According to PBEsol, Al3P2Sb in Imm2 (remark: doubtful) has an average ε_∞ of 9.791 and a polarization-averaged long-wavelength refractive index of 3.129.
According to r2SCAN, CsRbCaCl4 in I4mm (remark: without LO-TO splitting) has a top zone-centre optical mode of 292 cm⁻¹.
At the PET-OMAD-S (machine-learned potential) level, Ti4ZnInC2 in P-6m2 shows an isotropic shear modulus μ (Hill approximation) of 76.94 GPa, a VRH Young's modulus of 191.8 GPa, a c11 of 258.1 GPa, a c12 of 79.73 GPa, a c13 of 63.55 GPa and a c33 of 212.0 GPa.
According to PBEsol, PtMn3B2 in Fmm2 (remark: without LO-TO splitting) has a top zone-centre optical mode of 562 cm⁻¹.
At the PBEsol level, Cd2Hg2ZnSe5 in Cm (-1.5% (001) biaxial strain) (remark: without LO-TO splitting) shows a top zone-centre optical mode of 212 cm⁻¹.
According to HSE06, Ti2Ge in Fmmm has a volume of 16.0 Å³/atom.
According to r2SCAN, Cs2TeBr4I2 in I4/mmm has a min. optical phonon freq. at Γ (imag. as negative) of 16.08 cm⁻¹, an average ε_∞ of 4.082, a polarization-averaged long-wavelength refractive index of 2.020 and a double refraction (n_e − n_o) of 0.176.
According to PBEsol, Zr2Ti3VO2 in Imm2 (uniaxial [010] strain of -3.6%) has a min. optical phonon freq. at Γ (imag. as negative) of 147.5 cm⁻¹.